Computed values

wurtzite gallium mononitride, complex formed by a gallium vacancy and scandium incorporated on the gallium sublattice, charge -2, spin 1/2, about C1 symmetry, nucleus: N with 4 Ga at 1.95 to 1.96 Å, 2.97 Å from the atom with the most spin, the higher in isotropic coupling's size of 2 such
functional: HSE06 hybrid DFT
principal component of A(¹⁴N) with the smallest absolute value: 2.87 MHz
¹⁴N A-tensor eigenvalue of intermediate magnitude: 2.88 MHz
¹⁴N HFC tensor principal value of greatest magnitude: 8.89 MHz
core spin-polarisation contribution to the ¹⁴N Fermi contact term: -1.87 MHz

4H-carborundum (P6_3mc), complex formed by scandium incorporated on the silicon sublattice and boron incorporated on the silicon sublattice, 4H polytype, charge -1, spin 1/2, on the hexagonal site of Si and the quasi-cubic site of Si, about Cs symmetry, nucleus: C with 1 B at 1.82 Å, 3 Si at 1.92 to 1.93 Å and 1 Sc at 2.81 Å, 2.97 Å from the atom with the most spin
functional: PBEsol on HSE06 geometries
isotropic ¹³C hyperfine coupling constant: 20.2 MHz
dipolar ¹³C hyperfine coupling constant T (A∥ = a_iso + 2T): 6.02 MHz
net unpaired spin inside the atomic Voronoi polyhedron: 0.059 electrons